DFT results

formula & symmetry & system & method & remark & net moment [μB per atom] \\
\hline
triclinic Sr2LaRuO6 & P-1 & - & r2SCAN & - & 0.30 \\
orthorhombic Hf2Ir5Mn & Amm2 & - & vdW-DF-cx & - & 0.41 \\
tetragonal Mn5B2Sn & I4/mcm & - & SCAN+rVV10 & - & 1.36 \\
CuSn3O4 & I4mm & - & HSE06+D3(BJ) & not the ground state & 0.12 \\
tetragonal MgMnSn & P4/nmm & AFM, alternating (110) planes & r2SCAN & - & 0.00 \\
OsReO6 & - & sheet, in-plane strain: +1.6%, biaxial & r2SCAN & - & 0.15 \\
hexagonal TiW2CrN4 & P-6m2 & - & v2-sregTM & doubtful & 0.23 \\
CuSiO3 & Pmma & -2.4% biaxial strain in the (001) plane & r2SCAN+rVV10 & not the ground state & 0.20 \\
Fe3Ni & Cmmm & - & vdW-DF-cx & - & 1.92 \\
orthorhombic CaNiF5 & Immm & - & HSE06 & - & 0.00 \\
hexagonal Hf2MnCo3 & P6_3/mmc & - & PBEsol & not the ground state & 0.06 \\
cubic WCo2 & Fd-3m & - & SCAN & - & 1.26 \\
ZrMn6GaPb5 & P-6m2 & on the lattice of ZrMn6GaGe5 & HISS & - & 1.33 \\
Fe6CGe2 & P-62m & - & PBEsol & - & 1.31 \\
tetragonal SmSF & P4/nmm & at a pressure of 16 GPa & r2SCAN+SOC & - & 1.66 \\
tetragonal Mn2Ir2Co2GaSi & P-4m2 & - & PBEsol & - & 1.13 \\
triclinic PbFe4As10O22 & P-1 & -0.5% equibiaxial strain in (001) & HISS & not the ground state & 0.54 \\
trigonal Pd2Ni & P-3m1 & - & WC & - & 0.52 \\
WCo4Rh4 & Cm & - & PBEsol & - & 0.61 \\
cubic TiCrIrZn & F-43m & -3% [001] uniaxial strain & WC & - & 0.73 \\
rhombohedral ordered MnClBr0.5I0.5 & R3m & - & rev-vdW-DF2 & - & 1.67 \\
tetragonal PrSCl & P4/nmm & under +3.6% shear between [110] and [001] & HSE06 & - & 0.67 \\
monoclinic Tl2RuCl2Br4 & C2/m & -1.5% equibiaxial strain in (010) & r2SCAN & - & 0.22 \\
tetragonal Rh4Co2In2BC & I4/mmm & - & PBEsol+SOC & - & 0.10 \\